Computed values

crystal  space group  system  functional  remark  result  lab value
scheelite-type CaMoO4  -  -  r²SCAN  -  a-axis lattice constant 5.226 Å; c-axis lattice parameter 11.38 Å; density 4.274 g/cm^3; average nearest-neighbor distance ⟨d_NN⟩ 1.888 Å  a = 5.227, c = 11.434 Å (scheelite, 303 K, X-ray powder diffraction), density = 4.255 g/cm³ (single crystal, 298 K)
Ni1 Sb1 Te1  P3m1  -  LDA  -  DOS near E_F (about ±0.2 eV) 0.392 states/eV per atom; Fermi-surface average of v_F 8.021 10⁵ m/s  -
MgCdSe2  P4/mmm  -  PET-OMAD-S (machine-learned potential)  -  lowest optical-branch frequency at the BZ center (negative for an imaginary mode) 42.71 cm⁻¹  -
Al6 Hf4 Nb1 W1  C2/m  -  PET-OMat-S (machine-learned potential)  -  K_0 122 GPa  -
Al3 As2 Ga2 P3  Imm2  -  r²SCAN  doubtful  effective mass of electrons 0.37 m₀  -
Ag4SiGeSe5S  Cm  -  vdW-DF3-opt1  doubtful: it includes the strain energy of another functional's geometry  excess enthalpy over a mechanical mixture of Cm Ag4SiGeSe6 and Cm Ag4SiGeS6 10.53 meV/atom  -
MnBiSbO6  P312  -  r2SCAN+SOC  -  magnetic moment per atom 0.55 μB/atom  -
Cs2 Te5  C2/m  at the lattice parameters of Rb2Te5  r²SCAN  -  average nearest-neighbor distance ⟨d_NN⟩ 3.096 Å; average of the 10 shortest interatomic distances from the Cs site 3.919 Å  -